the polar Pca2₁ phase of HfO2 with 3.12 cat.% Pb and compensating vacancies on 1.56% of O sites (zero stress, single Hf31PbO63 SQS, single domain, axis 1 ∥ long axis, axis 3 ∥ P (fluorite reference)) was studied in HSE (remark: not checked against measurements), where its piezoelectric modulus e33 equals -1.22 C/m², its piezoelectric modulus e31 equals -1.88 C/m², its piezoelectric modulus e32 equals -1.50 C/m², its piezoelectric modulus e15 equals -0.32 C/m² and its piezoelectric modulus e24 equals 0.51 C/m².
Within HSE06 on r²SCAN geometries, an O atom (bonded to 3 In; 3.47 Å from the defect) at interstitial H (charge -1; as H on metal; nearest metals In at 1.9 Å, Ga at 2.0 Å, Zn at 2.6 Å, Ga at 3.1 Å and Zn at 3.4 Å) in amorphous InGaZnO4 (remark: such values missed their lab check; a learned potential made the glass; usually not the lowest form at this charge) is found to have a NQCC C_Q for ¹⁷O of 5.56 MHz.
Mo substituting for Ta at the (112) coherent twin boundary in cubic tantalum (Ta) in Im-3m (after in-plane rigid-body translation from the ideal configuration) was studied in r²SCAN, where its Bader charge of Mo at the site nearest the fault plane equals -0.60 e, its nearest-neighbour distance of Mo at the site closest to the fault plane equals 2.758 Å, its Bader charge of Mo far from the fault equals -0.65 e, its shortest interatomic distance to Mo at a site far from the fault equals 2.804 Å and its relaxation volume far from the fault equals -2.7 Å^3.
Y(EtCp)3 adsorbed on bare Cu(111) (associative (non-dissociative) adsorption at 0.67 nm⁻²) was studied in rev-vdW-DF2 (remark: the same calculation in r2SCAN+rVV10 missed its lab check), where its adsorption energy, defined as E(adsorbate/surface) − E(surface) − E(free adsorbate) equals -1.24 eV.
the gas-phase dissociation Ni(CO)2(py)⁺ → Ni(CO)2⁺ + pyridine (py: pyridine) was studied in ωB97M-V//ωB97X-D3(BJ) (remark: not checked against measurements; far from the other functionals; the double hybrid and the other functionals disagree), where its dissociation energy (T = 0 K) equals 2.17 eV.
A Ga atom (bonded to 4 O; 3.35 Å from the defect) at an O vacancy (charge 0; the missing O was bonded to 3 Ga; nearest metals Ga at 1.4 Å, Ga at 1.6 Å, Ga at 2.3 Å, Ga at 3.4 Å and Zn at 3.4 Å) in non-crystalline Ga-Zn oxide of metal composition Ga:Zn = 2:1 was studied in HSE06 on r²SCAN geometries (remark: such values missed their lab check; a learned potential made the glass), where its ⁷¹Ga quadrupolar coupling constant C_Q equals 18.7 MHz.
CH2CHCCH on Al/Co-terminated CoAl(110) was studied in detailed balance with unit sticking on RPBE//rev-vdW-DF2 (remark: the same calculation in rev-vdW-DF2 missed its lab check on binding energies), where its log10 of the thermal desorption rate constant k_des in s⁻¹ at 200 °C equals -0.1, its log10 of the thermal desorption rate constant k_des in s⁻¹ at 300 °C equals 3.3 and its log10 of the thermal desorption rate constant k_des in s⁻¹ at 400 °C equals 5.7.
Within r²SCAN, an interstitial N atom in cubic boron arsenide (defect charge of -1) (remark: rough, as an atom is too loosely held to be harmonic) is found to have an on-site force constant of N along the softest direction of 1.3 eV/Å², an intermediate principal on-site spring constant k_mid of nitrogen of 13.1 eV/Å² and an on-site force constant of N along the stiffest direction of 66.2 eV/Å².
an isolated pair of neutral P and Ni atoms (lowest electronic state found, classical scattering by the repulsive part of the potential, by centre-of-mass energy) was studied in scalar-relativistic LDA (remark: not checked against measurements), where its MTCS at 100 eV equals 2.77 Å², its MTCS at 300 eV equals 1.73 Å², its MTCS at 1000 eV equals 0.889 Å² and its MTCS at 3000 eV equals 0.416 Å².
Within r²SCAN+rVV10, SiMeCl3 adsorbed on bare W(110) (associative (non-dissociative) adsorption at 0.88 nm⁻²) (remark: at best metastable, as a reacted form is lower in r2SCAN+rVV10) is found to have a closest bonding distance of adsorbate Cl to surface W of 2.74 Å, a largest change in silicon-chlorine bond length on adsorption of 0.038 Å, a largest change in silicon-carbon bond length on adsorption of -0.009 Å and a largest change in carbon-hydrogen bond length on adsorption of 0.005 Å.
Within PBE0-D3(BJ)//ωB97X-D3(BJ), the gas-phase dissociative ionization e⁻ + YCp2 → YCp⁺ + Cp + 2 e⁻ (remark: not checked against measurements) is found to have a 0 K thermochemical threshold energy of 9.59 eV.
the reaction NH* → H* + N* on Ni/Si-terminated NiSi(111) was studied in harmonic transition-state theory on optB88-vdW//rev-vdW-DF2 (remark: the same calculation in rev-vdW-DF2 missed its lab check on barriers), where its log10 k_fwd (s⁻¹) at 200 °C equals -1.0, its log10 k_fwd (s⁻¹) at 300 °C equals 1.5, its log10 k_fwd (s⁻¹) at 400 °C equals 3.2 and its log10 of the reverse reaction rate per site in s⁻¹ at unit coverages and 300 °C equals 1.7.
The 12 O atoms (those within 4 Å of the defect) at an O vacancy (charge 0; the missing O was bonded to 2 In and 1 Ga; nearest metals In at 1.6 Å, Ga at 1.9 Å, In at 2.0 Å, Ga at 3.2 Å and Ga at 3.2 Å) in a-In–Ga–Zn–O with cation ratio In:Ga:Zn = 1:3:2 was studied in r²SCAN (remark: not checked against measurements; a learned potential made the glass), where its average O 1s XPS binding-energy shift (initial-state approximation, referenced to the same atoms without the defect) equals 0.13 eV.
Within LAK on r²SCAN geometries, a Ga atom (neighbours O at 1.84, 1.90 and 1.92 Å; H at 1.57 Å; nearest metal Zn at 2.81 Å; 1.57 Å from the defect) at an O vacancy holding one H (charge 0; as H on metal; the missing O was bonded to 1 Ga and 2 Zn; nearest metals Ga at 1.6 Å, Zn at 2.1 Å, Zn at 2.9 Å, Zn at 3.1 Å and Zn at 3.5 Å) in non-crystalline Ga-Zn oxide of metal composition Ga:Zn = 1:5 (remark: a learned potential made the glass; this form is never the stable one in HSE06) is found to have a s-projected atomic spin population (PAW sphere) of 0.002 electrons, a p-orbital spin population in the atom's PAW sphere of 0.005 electrons and an on-site d spin population (PAW sphere) of 0.000 electrons.
A Zn atom (with a share of the trapped electrons; neighbours O at 1.91, 1.98 and 2.00 Å; nearest metal Zn at 2.46 Å; 4.1 Å from the defect) at interstitial H (charge -1; as a hydroxyl; nearest metals Zn at 2.4 Å, Zn at 2.5 Å, Zn at 2.5 Å, Zn at 2.5 Å and Zn at 2.6 Å) in non-crystalline In-Zn oxide of metal composition In:Zn = 1:5 was studied in LAK ΔSCF on r²SCAN geometries (remark: not checked against measurements; a learned potential made the glass; it may ionize in a larger cell; metals trap two of the electrons, and in HSE06 such forms are almost never as stable as charge +1; without the cell's charged background, about 0.2 eV higher per unit of positive charge), where its ΔE_B(Zn 2p) with respect to the pristine-film Zn average equals -0.30 eV.
wurtzite Al0.75Sc0.25N with Ca on 4.17% of the cation sites and Zr on 4.17% of the cation sites (stress-free, one quasi-random Al32Sc12Zr2Ca2N48 cell, lowest unconstrained path found for polarization reversal in 48 formula units) was studied in GGA-PBEsol (remark: not checked against measurements), where its ΔE_sw (switching barrier) equals 57.7 meV per formula unit.